DFT results

r2SCAN+rVV10 gives CsLiNd2S4 in Cmcm a hole mass (along c) of 0.88 m_e, a hole mass (along a) of 2.2 m_e and a hole mass (along b) of 4.8 m_e.
r²SCAN gives LaYSi in P4/nmm a field gradient Vzz (Si) of -0.22 ×10²¹ V/m² and a field gradient's asymmetry (Si) of 0.00.
r2SCAN with spin–orbit coupling gives CeCdPN in R-3m a valence spin splitting of 0.00 meV, a valence spin splitting coefficient α of 0.00 eV Å, a conduction spin splitting of 0.00 meV and a conduction spin splitting coefficient α of 0.00 eV Å.
r2SCAN+U shifted to the HSE06 gap gives Rb2MgNiF6 in P4/mmm an onset of direct absorption at 1 per μm of 6.63 eV, a calculated onset above band gap of 0.11 eV, an onset of direct absorption at 10 per μm of 6.91 eV, a direct absorption at 589 nm of 0.00 per μm and an efficiency of an ideal solar cell 0.5 μm thick by direct absorption of 0.0 %.
r²SCAN predicts that Co2NiSb6 in P-31m has an electrons per atom (filled shells, Co 3d) of 8.1, a band centre from the Fermi level (filled shells, Co 3d) of -1.64 eV, an electrons per atom (filled shells, Ni 3d) of 8.9, a band centre from the Fermi level (filled shells, Ni 3d) of -2.29 eV, an electrons per atom (filled shells, Sb 5s) of 1.7 and a band centre from the Fermi level (filled shells, Sb 5s) of -9.26 eV.
r²SCAN gives Zr11Ir4Zn9 in Cmmm a resistivity times mean free path along worst axis of 68.2 ×10⁻¹⁶ Ω m² and a spin polarisation of current of 3 %.
r²SCAN gives YCu2As2O4Te2 in C2/m an electrons per atom (filled shells, As 4p) of 1.9, a band centre from the Fermi level (filled shells, As 4p) of -5.11 eV, an electrons per atom (filled shells, O 2p) of 4.9, a band centre from the Fermi level (filled shells, O 2p) of -4.47 eV, an electrons per atom (filled shells, Te 5s) of 1.8 and a band centre from the Fermi level (filled shells, Te 5s) of -11.56 eV.
r²SCAN predicts that ZrCoNiSn in F-43m has a log moment slope with log volume of 0.94 and a hydrostatic bulk modulus of 151 GPa.
r²SCAN predicts that MgRh2Si2 in I4/mmm has a unscreened plasma energy of free electrons of 5.02 eV, a least unscreened plasma energy over polarisations of 4.59 eV, a lowest plasmon of 17.75 eV, a sunlight absorbed by an opaque piece of 43 %, a daylight through a 10 nm film of 22 % and a width of hyperbolic range of 0.00 eV.
r2SCAN+U+rVV10 gives FeTeBr7 in P1 a net moment of 0.00 μB/atom.
r²SCAN gives Ba2MgAg4Ga3 in P-4m2 a states at the Fermi level per eV per atom of its element (Ba 5d) of 0.88, a states at the Fermi level per eV per atom of its element (Ag 4d) of 0.086, a states at the Fermi level per eV per atom of its element (Ga 4s) of 0.055 and a states at the Fermi level per eV per atom of its element (Ga 4p) of 1.25.
r²SCAN predicts that Mg2Rh5InB2 in P4/mbm has a unscreened plasma energy of free electrons of 4.05 eV, a least unscreened plasma energy over polarisations of 3.20 eV, a lowest plasmon of 16.38 eV, a sunlight absorbed by an opaque piece of 44 %, a daylight through a 10 nm film of 27 % and a width of hyperbolic range of 0.00 eV.
r²SCAN gives CaAu5Ga2 in Immm a field gradient Vzz (Ca) of 1.76 ×10²¹ V/m², a field gradient's asymmetry (Ca) of 0.54, a quadrupole coupling size (Ca) of 1.74 MHz, a highest NQR line (Ca) of 0.361 MHz, a field gradient Vzz (Ga) of 8.63 ×10²¹ V/m² and a field gradient's asymmetry (Ga) of 0.30.
r²SCAN predicts that Hf in Fm-3m has a permittivity at 633 nm (ε1) of -7.3 and a permittivity at 633 nm (ε2) of 14.
r²SCAN predicts that CrMnFe6 in R-3m has a colour CIELAB (L*) of 82, a colour CIELAB (a*) of 0.00, a colour CIELAB (b*) of 3 and a colour CIELAB (C*) of 3.
r²SCAN gives Y2Ru2Si2B in C2/m a mean Bader basin volume (Y) of 15.2 Å³, a mean Bader basin volume (Ru) of 21.1 Å³, a mean Bader basin volume (Si) of 18.0 Å³ and a mean Bader basin volume (B) of 12.1 Å³.
r²SCAN gives FeGeOSe in Pca21 an energy above hull of 215 meV/atom, a cohesive energy of 4.15 eV/atom and a density of 4.85 g/cm³.
r2SCAN+rVV10 gives AlNb4Te4 in Pbam an energy of formation of -0.54 eV/atom.
r²SCAN predicts that CaYCuSe3 in Cmcm has an electron mass (along a) of 0.37 m_e, an electron mass (along c) of 1.2 m_e and an electron mass (along b) of 1.5 m_e.
r²SCAN predicts that La3Cu8Ga3 in C2/m has a mean Bader charge (La) of 1.46 e, a mean Bader charge (Cu) of -0.45 e and a mean Bader charge (Ga) of -0.25 e.
r2SCAN+U predicts that V2O3F in Amm2 has an electron density of states mass of 5.3 m_e, an effective density of conduction states at 300 K of 3e+20 per cm³, a distance to the next conduction band of its spin of 0.03 eV, a distance to the conduction bottom of the other spin of 1.20 eV, a hole mass of 2.8 m_e and a hole density of states mass of 1.7 m_e.
r2SCAN+U gives BaCuPdF6 in C2 a net moment of 0.11 μB/atom.
r²SCAN predicts that NaGa4 in I4/mmm has a states at the Fermi level of 0.18 per eV per atom.
r²SCAN predicts that Ir2ZnGe in P4/mmm has a permittivity at 633 nm (ε1) of 2.9 and a permittivity at 633 nm (ε2) of 18.
r²SCAN gives Ba2ScSnO6 in Fm-3m a mean spins with what they induce (O) of 0.17 μB.
r2SCAN+U predicts that K3Fe2(PO4)3 in C2/c has a mean Bader charge (K) of 0.89 e, a mean Bader charge (Fe) of 2.00 e, a mean Bader charge (P) of 3.87 e and a mean Bader charge (O) of -1.52 e.
r2SCAN+rVV10 shifted to the HSE06 gap gives NaLiCaBr4 in Imma a refractive index at 589 nm (along a) of 1.74, a refractive index at 589 nm (along b) of 1.75 and a refractive index at 589 nm (along c) of 1.75.
r²SCAN predicts that VRhAs in P-62m has an electrons per atom (filled shells, As 4p) of 3.7 and a band centre from the Fermi level (filled shells, As 4p) of -4.96 eV.
r2SCAN+rVV10 gives Rb4HgPu3S8 in R-3m a sizes of spin moments (with spin-orbit coupling, Pu) of 4.33 μB and a net spin moment (with spin-orbit coupling) of 13.54 μB per formula unit.
r²SCAN predicts that Zr2TiO6 in P4_2/mnm has a mean electron mass of 3.00 m_e.
r²SCAN gives VNi2Pt in I-4m2 a mean Bader basin volume (V) of 9.0 Å³, a mean Bader basin volume (Ni) of 11.1 Å³ and a mean Bader basin volume (Pt) of 17.6 Å³.
r²SCAN predicts that CoRh4ZnGa2 in P4/mmm has a field gradient Vzz (Co) of -13.3 ×10²¹ V/m², a field gradient's asymmetry (Co) of 0.00, a quadrupole coupling size (Co) of 135 MHz, a highest NQR line (Co) of 28.9 MHz, a field gradient Vzz (Rh) of 1.37 ×10²¹ V/m² and a field gradient's asymmetry (Rh) of 0.17.